Simulation summary

Formula & Symmetry & System & Functional & Remark & ω$_{max}$(Γ) [cm⁻¹] \\
\hline
YSeI & Pmmn & -3% biaxial strain in the (001) plane & HSE06+D3 & without LO-TO splitting & 238 \\